1. Hg1 N1 Zr2 [P6$_3$/mmc]: PBEsol, at 300 K with vibrations volume at 300 K with vibrations by PBEsol 17.00 Å³ per atom
2. K2 Nb4 O11 [R3c]: HSE06 hybrid DFT theoretical least direct gap 4.24 eV